{"compound": "ilmenite ZnSnO3", "system": "+1.2% uniaxial strain along [0001]", "method": "PET-MAD-S 1.6 (machine-learned potential)", "remark": "without LO-TO splitting", "ω_max(Γ) [cm-1]": 627}
{"compound": "Fe8B3C", "space_group": "P422", "method": "MACE-MPA-0 (machine-learned potential)", "remark": "without LO-TO splitting", "ω_max(Γ) [cm-1]": 524}
{"compound": "Cd5STe4", "space_group": "R3m", "system": "-0.8% uniaxial strain along [1-100]", "method": "HSE06 hybrid DFT", "remark": "without LO-TO splitting", "ω_max(Γ) [cm-1]": 268}
{"compound": "intermetallic Y2Ni2Ga", "space_group": "Immm", "system": "-0.75% biaxial strain in the (001) plane", "method": "r2SCAN meta-GGA", "remark": "without LO-TO splitting", "ω_max(Γ) [cm-1]": 216}
{"compound": "CsH2N", "space_group": "Cm", "system": "+2% biaxial strain in the (100) plane", "method": "DFT (PBEsol)", "remark": "without LO-TO splitting", "ω_max(Γ) [cm-1]": 3362}
{"compound": "hafnium iridium silicide HfIr2Si2", "space_group": "I4/mmm", "method": "PET-OMat-S (machine-learned potential)", "remark": "without LO-TO splitting", "ω_max(Γ) [cm-1]": 574}
{"compound": "lithium zinc gallium sulfide LiZn2GaS4", "space_group": "I-42m", "system": "at 10 GPa", "method": "DFT (PBEsol)", "remark": "without LO-TO splitting", "ω_max(Γ) [cm-1]": 528}
{"compound": "intermetallic SrAu5", "space_group": "P6/mmm", "system": "on the lattice of SrPt5", "method": "HSE06 hybrid DFT", "remark": "without LO-TO splitting", "ω_max(Γ) [cm-1]": 234}
{"compound": "palladium telluride PdTe2", "space_group": "P-3m1", "system": "-0.75% uniaxial strain along [0001]", "method": "HSE06 hybrid DFT", "remark": "without LO-TO splitting", "ω_max(Γ) [cm-1]": 187}
{"compound": "Ba2SeH2", "space_group": "I4/mmm", "system": "+1% biaxial strain in the (100) plane", "method": "HSE06 hybrid DFT", "remark": "without LO-TO splitting", "ω_max(Γ) [cm-1]": 842}
{"compound": "CrB-type ScSi", "space_group": "Cmcm", "system": "-1% uniaxial strain along [010]", "method": "GAM", "remark": "without LO-TO splitting", "ω_max(Γ) [cm-1]": 485}
{"compound": "Hg5S4Se", "space_group": "Cm", "method": "SevenNet-0 (machine-learned potential)", "remark": "without LO-TO splitting", "ω_max(Γ) [cm-1]": 262}